r2SCAN+rVV10 gives the reaction O-Si(NMe2)3* + H2O → O-Si(NMe2)2(OH)* + HNMe2 (co-reactant's ligand exchange; following O-H* + Si(NMe2)4 → O-Si(NMe2)3* + HNMe2; the grafted Si is bonded to one O of the surface) on α-cristobalite SiO2(101) with 4.9 single silanols per nm² (1.63 nm² cell) a change in the cell's outward dipole (after the step, with any gaseous product gone, from the surface before the step) of -0.27 e Å.
r2SCAN+rVV10 gives the etch step (*Si)SiF3 + HCl(g) → *SiH + SiClF3(g) (HCl breaking the last Si-Si back bond; once the site has reacted with 2 HF) on (110)-oriented silicon in which every top surface atom carries one H atom (1.25 nm² cell) a change in the cell's outward dipole (at the transition state, from the surface before the step) of -0.20 e Å, a Hirshfeld charge of the reacting Cl atom (at the transition state) of 0.02 e and a Hirshfeld charge of the reacting H atom (at the transition state) of 0.00 e.
r2SCAN+rVV10 predicts that the etch step (*N)2Si(OH)2 + H2O(g) → (*N)Si(OH)3 + *NH (H2O breaking the Si-N back bond, with a neighbouring group of the surface as the proton's relay; once the site has reacted with 1 H2O) on amorphous Si3N4 surface terminated with 4.3 NH2 and 4.3 NH per nm² (at the Si that starts bonded to O at 1.65, O at 1.66, N at 1.74 and N at 1.74 Å, whose 1.74 Å bond breaks, 1.16 nm² cell) (remark: its edge-sharing tetrahedra may be unusually reactive; one patch of a glass that a learned potential made; one site of one small amorphous model; the surface is metastable, as it has a lower form) has a change in the cell's outward dipole (with the products adsorbed, from the surface before the step) of -0.16 e Å.